r2SCAN on HSE06 geometries gives a Ti–N defect pair (TiIn–NO) in cubic diindium trioxide (charge +3, spin 1/2, on the In site with 6 O at a mean 2.19 Å, about C1 symmetry, nucleus: Ti with 5 O at 1.94 to 2.00 Å and 1 N at 1.97 Å, part of the defect, 1.97 Å from the atom with the most spin) (remark: not checked against measurements) a ⁴⁷Ti quadrupolar coupling constant of 44.6 MHz.

r2SCAN on HSE06 geometries predicts that Ti on Zr's site in monoclinic ZrO2 in P21/c (charge -1, spin 1/2, about C1 symmetry, nucleus: Ti with 7 O at 2.03 to 2.34 Å, part of the defect and with the most spin) (remark: not checked against measurements) has a ⁴⁷Ti quadrupolar coupling constant of 59.2 MHz.